Simulation summary

Formula; Symmetry; Method; Volume [Å³ per atom]
orthorhombic PbSi₃CGe₃; Pmm2; PBEsol; 20
orthorhombic MgSbAs; Pna2₁; WC; 31